{"compound": "clean TiN(100) vs. amorphous Si₃N₄ (4.3 NH₂/nm², 4.3 NH/nm²)", "system": "initial uptake of tricarbonyl(trimethylenemethane)ruthenium after the inhibitor bis(dimethylamino)dimethylsilane (100 Pa; a full layer wherever it stays), precursor pressure at the surface 10 Pa", "method": "transition-state theory on optB88-vdW//r2SCAN+rVV10 (no better than guessing on published processes)", "remark": "r2SCAN+rVV10 missed its lab check on sticking probabilities; first steps on ideal surfaces, not a film's selectivity; one patch of a glass that a learned potential made; the limits are for a further step that takes 1 s or no time; the slab has a lower form; this approach missed its lab check on selectivity; uptake on TiN(100) may be too low", "lower-bound log₁₀ uptake-rate ratio, TiN(100)/Si₃N₄, at 150 °C": -12.8, "lower-bound log₁₀ uptake-rate ratio, TiN(100)/Si₃N₄, at 250 °C": -12.1, "lower-bound log₁₀ uptake-rate ratio, TiN(100)/Si₃N₄, at 350 °C": -0.8, "upper limit of log10 of the uptake rate on TiN(100) over that on Si₃N₄ at 150 °C": 5.0, "upper limit of log10 of the uptake rate on TiN(100) over that on Si₃N₄ at 250 °C": 5.5, "upper limit of log10 of the uptake rate on TiN(100) over that on Si₃N₄ at 350 °C": 9.0}